DFT results

Within r2SCAN+rVV10, Li2ZnSiS4(123) [I-4] (remark: perhaps lowered by a distortion) is found to have a surface energy per unit area of 0.7 J/m^2. Within DFT-r2SCAN, NiSc7Br12(11-20) [R-3] is found to have a surface energy per unit area of 0.1 J/m^2. Within DFT-r2SCAN, Y2MgS3(10-12) [P-3m1] is found to have a surface energy per unit area of 0.7 J/m^2. CuSn4S8(211) [F-43m] was studied in DFT-r2SCAN, where its surface energy per unit area equals 0.2 J/m^2. Within r2SCAN+rVV10, BaSn3S4(100) [P2_1/c] is found to have a surface energy per unit area of 0.3 J/m^2. The (310) surface of SnGe2O6 [C2/c] was studied in DFT-r2SCAN (remark: perhaps lowered by a distortion), where its surface energy per unit area equals 1.0 J/m^2. Tm2Fe17C3(02-21) [R-3m] was studied in DFT-r2SCAN, where its surface energy per unit area equals 2.3 J/m^2. The (131) surface of Er4CdS2 [Cmcm] was studied in DFT-r2SCAN, where its surface energy per unit area equals 1.1 J/m^2. Ba3Bi5O12(100) [Ia-3d] was studied in DFT-r2SCAN, where its surface energy per unit area equals 0.3 J/m^2. Within DFT (LDA), the (10-14) facet of pilsenite (Bi4Te3) is found to have a surface energy per unit area of 0.5 J/m^2. triclinic Mn4Al11(10-1) was studied in DFT-r2SCAN, where its surface energy per unit area equals 1.5 J/m^2. Mg2Hg(210) [Pnma] was studied in DFT-PBEsol, where its surface energy per unit area equals 0.7 J/m^2.